Computed values

Within HSE06, the O-on-C substitutional center near the interface of SiO$_2$ with the polar basal planes of 4H-SiC (depth 3.6 Å in 4H-SiC from interface 2, C-face (000$\bar{1}$) 4H-SiC/SiO$_2$, 4-fold Si-coordinated site) (remark: one site in one model; one charge is only metastable; this method missed its lab check) is found to have a trap energy E$_T$ − E$_V$ for the 0/-1 transition, with E$_V$ of 4H-SiC of 3.41 eV, a (0/-1) level below E$_C$ of 4H-SiC of -0.27 eV, a thermodynamic transition level ε(0/-1) relative to the valence band maximum of amorphous SiO$_2$ of 5.81 eV and an E$_{CBM}$(a-SiO$_2$) − ε(0/-1) of 1.66 eV.
Within DD-RSH-CAM, interstitial Mo in ZrSiO4 (I41/amd) (remark: a lower state may be missing; less sure for a partly filled d or f shell; this method missed its lab check) is found to have a transition level ε(3+/2+) measured from the VBM of 4.05 eV, a transition level ε(3+/2+) measured down from the CBM of 3.95 eV, a transition level ε(2+/+) measured from the VBM of 5.22 eV, a transition level ε(2+/+) measured down from the CBM of 2.78 eV, a transition level ε(+/0) measured from the VBM of 6.10 eV and a transition level ε(+/0) measured down from the CBM of 1.89 eV.
Within r2SCAN+rVV10, one Nb atom on free-standing monolayer h-BN with a Stone-Wales defect (at its deepest site) (remark: the atom heals the defect) is found to have a z (mid-plane of the sheet = 0) of 2.37 Å, an electrons lost by Nb according to Bader charge analysis of 0.21 e, a Hirshfeld magnetic moment of Nb of 4.32 μB, a total magnetic moment of 5 μB and a nearest-neighbour Nb–N distance of 2.34 Å.
Within RPBE//rev-vdW-DF2, the reaction Al(CH3CH(CH2)CH3)2(iPr-amd)* → Al(CH3CH(CH2)CH3)2* + iPr-amd* on Al/Cu-terminated η2-CuAl(001) (axes b < c < a) (iPr-amd: N,N'-diisopropylacetamidinate) (remark: no saddle, as the path falls straight to the products; the reactant is unbound in this method, so this means little; the top lies below the separated reactants or products) is found to have a peak energy of the proposed reaction pathway with respect to the adsorbed reactant of -0.24 eV.
the gas-phase dissociative electron attachment e⁻ + MnCp(CO)(CNMe) → Mn(CO)(CNMe) + Cp⁻ (CNMe: methyl isocyanide) was studied in r2SCAN-D4//ωB97X-D3(BJ) (remark: not checked against measurements; a ground state's spin is unsure), where its thermochemical threshold E$_{th}$(0 K) equals 1.77 eV.
Within LDA, polar orthorhombic (Pca21) ZrO$_2$ with Er on 6.25% of the cation sites and compensating vacancies on 1.56% of the O sites (-2% biaxially strained (111) film, disorder represented by a single Zr$_{30}$Er$_2$O$_{63}$ SQS, concerted polarization flip, polar and spacer layers exchanging roles) (remark: the same calculation in r2SCAN+rVV10 missed its lab check; real films switch at far lower fields) is found to have a theoretical intrinsic coercivity from the steepest slope of the polarization-reversal path, forward of 10.9 MV/cm and an intrinsic coercive field for backward switching, from the steepest slope of the energy path of 8.5 MV/cm.
A Cu$_\text{Ga}$-Si$_\text{Ga}$ pair in zincblende AsGa (F$\bar{4}$3m) (charge -1, Cs symmetry, local vibrational mode: the highest of 3) was studied in RPBE at r2SCAN's lattice, where its ω$_{harm}$ (64-site cell, 1 k-point) equals 383 cm-1.
Silicon diffusing by the vacancy mechanism in Al$_3$Ni$_2$ (P$\bar{3}$m1) (Ni-site substitutional–vacancy pair, vacancy also on the Ni site) was studied in PBEsol on r2SCAN geometries (remark: not checked against measurements; the whole cell distorts, so it may depend on the cell's size; an upper bound; activation energies built on it missed their lab check), where its barrier to long-range 3D migration equals 2.76 eV and its peak energy of the highest impurity–vacancy exchange step, measured from the most strongly bound impurity–vacancy pair equals 1.47 eV.
Ga_i near the amorphous SiO$_2$/amorphous InGaZnO$_4$ interface, model 2 (0.9 Å into the amorphous InGaZnO4 from interface 2, bonded to 5 O at charge +3, bonded to 3 O + 1 Si at charge +1, Fermi level at the VBM of amorphous InGaZnO4, against α-Ga) was studied in HISS (remark: one site in one model; includes a wider rearrangement of the stack; a hybrid's energy for a metal is a doubtful reference; not checked against measurements), where its defect formation energy in charge state +1 equals -2.46 eV.
Within HISS, Te$_\text{O}$ in alpha-Al$_2$O$_3$ (R$\bar{3}$c) (total spin moment of 1 μB in the -1 charge state and 0 μB in the -2 charge state) (remark: one charge is never the lowest (negative U); such values missed their lab check) is found to have an energy released on relaxing charge state -1 from the equilibrium geometry of charge state -2 to its own of 2.00 eV, a mean number of phonons emitted (Huang–Rhys factor) on relaxing in charge state -1 from the charge -2 geometry of 29, an accepting-mode phonon energy ħΩ for charge state -1, along the -1/-2 configuration coordinate of 63 meV, an energy released on relaxing charge state -2 from the equilibrium geometry of charge state -1 to its own of 1.84 eV, a mean number of phonons emitted (Huang–Rhys factor) on relaxing in charge state -2 from the charge -1 geometry of 25 and an accepting-mode phonon energy ħΩ for charge state -2, along the -1/-2 configuration coordinate of 66 meV.
Within optB88-vdW//rev-vdW-DF2, the reaction Ru(C6H6)(chd)* + O* → Ru(chd)* + cyclo[CH(O)CHCHCHCHCH]* on Ru(0001) precovered with 7.5 O per nm² (1.59 nm² cell, chd: 1,3-cyclohexadiene) (remark: the same calculation in rev-vdW-DF2 missed its lab check on clean surfaces' barriers; the path may rise further; only an estimate, as no saddle converged) is found to have an energy barrier measured from the isolated adsorbed reactants of 0.86 eV.
Within HSE06 (relaxed in HSE06), an interstitially incorporated N$_2$ molecule in amorphous-phase In$_2$O$_3$ (remark: a learned potential made the glass; not checked against measurements; a lower hop is often missed; one hop doesn't show how mobile it is; the sites that gave a value needn't be typical) is found to have a standard deviation of the lowest single-hop N$_2$ migration barrier over void-adjacent sites in charge state 0 of 0.56 eV.
Within PBEsol on HSE06 geometries, Zn on Ga's site next to interstitial H in β-Ga2O3 (C2/m) (charge +1, spin 1/2, on the Ga site with 4 O at a mean 1.84 Å, about C1 symmetry, nucleus: Ga with 6 O at 1.92 to 2.06 Å, 2.04 Å from the atom with the most spin) (remark: the isotropic part lacks core polarization) is found to have a Fermi contact term for ⁶⁹Ga of -41.2 MHz and an anisotropic part (A∥ − a$_{iso}$)/2 of the ⁶⁹Ga hyperfine interaction of -0.27 MHz.
A Zn atom (bonded to 4 O; to 5 O without the defect; 3.40 Å from the defect) at an O vacancy holding one H (charge -1; as H on metal; the missing O was bonded to 1 Ga and 3 Zn; nearest metals Zn at 1.8 Å, Zn at 1.9 Å, Ga at 2.3 Å, Zn at 2.4 Å and Zn at 3.3 Å) in amorphous Ga-Zn oxide (Ga:Zn = 1:2) was studied in LAK on r2SCAN geometries (remark: such values missed their lab check; a learned potential made the glass; metals trap two of the electrons, and in HSE06 such forms are almost never as stable as charge +1; includes a lasting rearrangement of the glass; the sign means little, as η is near 1), where its nuclear quadrupole coupling constant C_Q of ⁶⁷Zn equals 26.5 MHz.
a HfSSe/HfSe$_2$ van der Waals bilayer in AbC BcA stacking, upper HfSSe layer with S facing HfSe$_2$, Se facing vacuum and Hf in between (sites labeled bottom to top, uppercase for anions and lowercase for cations, strained to the same lattice parameter) was studied in rev-vdW-DF2 (remark: not checked against measurements), where its calculated bandgap equals 0.29 eV.
Within PBEsol on HSE06 geometries, Co$_\text{Si}$ in zincblende GeSi (an ordered alloy, charge 0, spin 1/2, about C3v symmetry, nucleus: Ge with 1 Co at 2.35 Å and 3 Si at 2.40 Å, 2.35 Å from the atom with the most spin) (remark: another electronic state than HSE06's; may be spin-contaminated; the isotropic part lacks core polarization) is found to have an isotropic ⁷³Ge hyperfine constant of -34.5 MHz and an anisotropic ⁷³Ge hyperfine coupling constant b (A∥ = a + 2b) of -5.02 MHz.